With r²SCAN, we obtain for BaCaHgP2 (space group P1) (P1 order with 64% unlike pairs) a calculated density of 5.338 g cm⁻³, a mean nearest-neighbour (NN) spacing of 2.780 Å, a length of lattice vector a of 8.654 Å, a cell length b of 8.683 Å and a cell length c of 8.692 Å.

Calculations on Ba4Sr3MgSn4 (space group Pm, monoclinic) with HSE06 yield a calculated density of 4.605 g cm⁻³, a mean nearest-neighbour (NN) spacing of 3.390 Å, a length of lattice vector a of 8.853 Å, a cell length b of 5.347 Å, a cell length c of 9.993 Å and a conventional unit cell angle β of 91.55 °.

Calculations on ScTi4Ga5 (space group P4/mmm, tetragonal) with GGA-PBEsol yield a calculated density of 6.229 g cm⁻³, a mean nearest-neighbour (NN) spacing of 2.777 Å, a length of lattice vector a of 2.816 Å, a cell length c of 19.67 Å and a mean Ga-site bond distance (CN = 12) of 2.805 Å.

With r²SCAN, we obtain for In4BAs4Sb (space group R3m, rhombohedral) a calculated density of 5.500 g cm⁻³, a mean nearest-neighbour (NN) spacing of 2.502 Å, a length of lattice vector a of 4.224 Å, a cell length c of 52.25 Å and a mean In-site bond distance (CN = 4) of 2.654 Å.